DFT results

Calculations on a film with its surfaces parallel to the (110) planes of FeNi (roughly 10 Å in thickness, a {110} face of the cubic parent, outermost iron substituted with cobalt) with vdW-DF-cx yield a vacuum work function of 4.1 eV. Calculations on the (11$\bar{2}$0) surface plane of AuHfZn$_4$ (space group P6/mmm, No. 191) (4.3 Å thin film) with PBEsol yield a vacuum work function of 4.3 eV. With mBEEF, we obtain for an isolated sheet of NbS$_5$TeW$_2$ (space group Cm, No. 8) (1 layer thick) (remark: doubtful) a vacuum work function of 5.5 eV. Calculations on the (1 0 0) surface plane of GeTaY (space group P4/nmm, No. 129) (10.0 Å thin film) with vdW-DF3-opt1 yield a vacuum work function of 3.9 eV.